{"formula": "CuNCO", "sg": "Cm", "xc": "r2SCAN", "d_min(O–first shell) [Å]": 1.177, "distance from O to its farthest first-shell neighbor [Å]": 1.196}
{"formula": "ordered Ti5Ta0.5Nb0.5", "sg": "C2/m", "case": "under biaxial strain of +2.4% in the (001) plane", "xc": "HSE12s", "calculated E_gap [eV]": 0.00}
{"formula": "HfTi3WC5", "sg": "R3m", "xc": "vdW-DF-C09", "calculated E_gap [eV]": 0.00}
{"formula": "CoFe7", "sg": "Fm-3m", "xc": "HSE06", "net spin moment [Bohr magnetons per atom]": 2.92}
{"formula": "MgTaCo4Ga2", "sg": "P4/mmm", "xc": "optB88-vdW", "density of states within about 0.2 eV of the Fermi energy [states/eV per atom]": 0.642, "degree of spin polarisation around E_F [%]": 44.01, "largest local magnetic moment (spin contribution) [Bohr magnetons]": 0.292}
{"formula": "C8H10P2", "sg": "P21/c", "xc": "r2SCAN+D3(BJ)", "remark": "doubtful", "hole effective mass m_h* harmonically averaged over directions [m₀]": 3.549}
{"formula": "gamma′-U2Mo", "xc": "PBEsol", "ΔH_f [eV atom⁻¹]": 0.10}
{"formula": "aluminum (Al)", "sg": "Pm-3n", "xc": "r2SCAN", "ρ_calc [g/cm3]": 2.739, "average nearest-neighbour interatomic distance [Å]": 2.613, "a [Å]": 5.077, "average distance from the Al site to its first coordination shell [Å]": 2.925, "observed": "Al (cubic, Fm-3m): density 2.7 g/cm³ (293 K)"}
{"formula": "Ca5B3O9F", "sg": "Cm", "case": "shear strain of +6.75% between the [100] and [010] directions", "xc": "HSEsol", "calculated E_g (direct) [eV]": 5.931, "median optical transition energy [eV]": 12.20}
{"formula": "LiSr2CuO4", "sg": "P4/mmm", "xc": "PBEsol0", "calculated E_gap [eV]": 2.60}
{"formula": "La6TiNbBi10", "sg": "P-31m", "xc": "r2SCAN", "density of states within about 0.4 eV of the Fermi energy [states/eV per atom]": 0.503}
{"formula": "C10H8N2O2S", "sg": "P-1", "xc": "optB88-vdW", "calculated E_g (direct) [eV]": 2.030}
{"formula": "CsMg2Sn2As3", "sg": "Pmmm", "xc": "r2SCAN", "density of states within about 0.2 eV of the Fermi energy [states/eV per atom]": 0.155}
{"formula": "K2NiF4-type dicalcium silicate", "case": "under 16 GPa", "xc": "HSE06", "conduction-band effective mass [m₀]": 0.56}
{"formula": "BiGa2FeO6", "sg": "R3", "xc": "LDA", "remark": "not the ground state", "largest local magnetic moment (spin contribution) [Bohr magnetons]": 3.870}
{"formula": "Ta3Rh5", "sg": "Cmmm", "case": "+2.4% biaxial strain in the (010) plane", "xc": "PET-OMat-S (machine-learned potential)", "ΔE vs. the undeformed cell [meV atom⁻¹]": 15.35, "mean in-plane normal stress in the tension-positive convention [GPa]": 6.293}
{"formula": "ZrSn2S2Se4", "sg": "Cm", "xc": "optPBE-vdW", "V/N [Å^3/atom]": 26.7}
{"formula": "TiNiCu4Al2", "sg": "Pmmm", "case": "under biaxial strain of +1% in the (010) plane", "xc": "r2SCAN+rVV10", "density of states within about 0.2 eV of the Fermi energy [states/eV per atom]": 0.548}
{"formula": "manganese(III) fluoride (MnF3)", "sg": "C2/c", "case": "AFM ↑↑↓↓", "xc": "r2SCAN-L", "calculated E_gap [eV]": 0.00}
{"formula": "SnSi4Ge4C", "sg": "Cm", "case": "+2.25% biaxial strain in the (100) plane", "xc": "HSE06", "ΔE vs. the undeformed cell [meV atom⁻¹]": 11.81, "mean in-plane normal stress in the tension-positive convention [GPa]": 4.090}
{"formula": "Al8Sn", "sg": "I4/mmm", "xc": "PBEsol+D3(BJ)", "V/N [Å^3/atom]": 16.8}
{"formula": "HgPbSe", "sg": "P3m1", "case": "on the lattice of HgSnSe", "xc": "OFR2", "calculated E_gap [eV]": 0.00}
{"formula": "ordered Mg0.5Hg0.25Cd0.25Se", "sg": "P31m", "xc": "PET-OMat-S+D3(BJ) (machine-learned potential)", "ΔH_f [eV atom⁻¹]": -0.78}
{"formula": "Ga3BN2P2", "sg": "P3m1", "xc": "LDA", "remark": "doubtful: it includes the strain energy of another functional's geometry", "ΔH_f [eV atom⁻¹]": -0.47}
{"formula": "MgHg5S2Te4", "sg": "P3m1", "xc": "r2SCAN", "remark": "doubtful", "ΔH_f [eV atom⁻¹]": -0.30}
{"formula": "C8H4Cl2O2", "sg": "C2/c", "xc": "SevenNet-0+D3(BJ) (machine-learned potential)", "V/N [Å^3/atom]": 12.3}
{"formula": "In5P2Sb3", "sg": "Immm", "case": "+3.38% shear strain between [100] and [001]", "xc": "optB88-vdW", "calculated E_gap [eV]": 0.00}
{"formula": "V6NiSn", "sg": "Pm-3", "xc": "PBEsol", "V/N [Å^3/atom]": 13.5}
{"formula": "NaBrF6", "sg": "R-3m", "xc": "LDA", "calculated E_g (direct) [eV]": 3.710}
{"formula": "ilmenite-type zinc metagermanate", "case": "shear strain of +4.5% between the [1-100] and [0001] directions", "xc": "HSE06", "average nearest-neighbour interatomic distance [Å]": 1.890, "d_min(Zn–first shell) [Å]": 1.985, "distance from Zn to its farthest first-shell neighbor [Å]": 2.020}
{"formula": "ordered NbPtS3Te0.5Se0.5", "sg": "Cm", "xc": "LDA", "density of states within about 0.4 eV of the Fermi energy [states/eV per atom]": 0.393}
{"formula": "WNi4", "sg": "I4/m", "xc": "SevenNet-l3i5 (machine-learned potential)", "ΔH_f [eV atom⁻¹]": -0.14}